Computed values

Formula & System & Method & Remark & log10(s_r) at 300 °C, with s_r the reactive sticking coefficient without blocking by the layer \\
\hline
NH₃(a) → NH₂(a) + H(a) on the Mo(110) surface with a preadsorbed fluorine density of 10.7 atoms/nm² & periodic surface cell of 1.12 square nanometres & harmonic transition-state theory on r2SCAN+rVV10//rev-vdW-DF2 & the same calculation in rev-vdW-DF2 missed its lab check on clean surfaces' barriers; the layer has a lower arrangement that the search missed; the barrier may be too high, as the path starts above the reactants' lowest state; any barrier to entering the layer is left out & -0.4 \\
reaction N2H4* → 2 NH2* on Ru(0001) precovered with 1.9 (EtCp) per nm² & periodic surface cell of 1.59 square nanometres & harmonic transition-state theory on optB88-vdW//rev-vdW-DF2 & the same calculation in rev-vdW-DF2 missed its lab check on clean surfaces' barriers; any barrier to entering the layer is left out & 0.0 \\
Rh(CH₂CHCH₂)₃* → Rh(CH₂CHCH₂)₂(CH₂CHCH)* + H* on Rh(111) precovered with 5.1 H/nm² & periodic surface cell of 1.57 square nanometres & harmonic transition-state theory on RPBE//rev-vdW-DF2 & any barrier to entering the layer is left out; may be too fast, as any rise to the separated fragments isn't counted & -12.8 \\